Simulation summary

Crystal & Symmetry & Functional & Interband ε2 (3 eV) & Interband ε2 (5 eV) \\
\hline
CaSn$_{2}$Zn$_{2}$ & P2$_{1}$/m, No. 11 & r2SCAN meta-GGA & 23 & 4.9 \\